| Compound | Space group | Method | Calculated energy gap [eV] |
|---|---|---|---|
| Mg2GeSi | Amm2 | r²SCAN-L | 0.00 |